DFT results

According to r2SCAN+rVV10, a single layer of Ga2O3 adopting an α-In2Se3-type lattice (polarization flipped uniformly, lattice held fixed, start state fourfold metal lower and sixfold metal upper, s = path length covering all atoms) (remark: not checked against measurements) has an energy relative to the start at s = 1.87 Å of 78.2 meV per 5-atom cell.